silicon (001)-2x1 passivated with chlorine except at the sites involved, reaction GeH3Cl(g) → GeH3* + Cl* (dissociative adsorption) at the two atoms of one dimer (bare Si and bare Si), lateral cell size 2.36 nm² by transition-state theory on r2SCAN+rVV10 (remark: this method missed its lab check on barriers) => base-10 logarithm of the forward reaction rate (s⁻¹ per vacant site) for the gaseous reactant at 1 Torr and 1000 °C 4.5, log10(k$_{f}$/s⁻¹) at 400 °C starting from the adsorbed pre-reaction complex 11.5, log10(k$_{f}$/s⁻¹) at 600 °C starting from the adsorbed pre-reaction complex 11.8, log10(k$_{f}$/s⁻¹) at 800 °C starting from the adsorbed pre-reaction complex 12.0, log10(k$_{f}$/s⁻¹) at 1000 °C starting from the adsorbed pre-reaction complex 12.1
α-cristobalite SiO2(101) with 4.9 single silanols per nm², reaction O-H* + SiH2I2 → O-SiH2I* + HI (first ligand exchange), 1.63 nm² cell by transition-state theory on r2SCAN+rVV10 (remark: this method missed its lab check on barriers) => log₁₀ of the rate of crossing the barrier from the gas, per free site, in s⁻¹, at p = 1 Torr and T = 100 °C -3.5, log₁₀ of the rate of crossing the barrier from the gas, per free site, in s⁻¹, at p = 1 Torr and T = 200 °C -2.8, log₁₀ of the rate of crossing the barrier from the gas, per free site, in s⁻¹, at p = 1 Torr and T = 300 °C -2.4, log₁₀ of the rate of crossing the barrier from the gas, per free site, in s⁻¹, at p = 1 Torr and T = 400 °C -2.0, lg(k/s⁻¹), adsorbed state → TS, at 100 °C 2.8, lg(k/s⁻¹), adsorbed state → TS, at 200 °C 4.7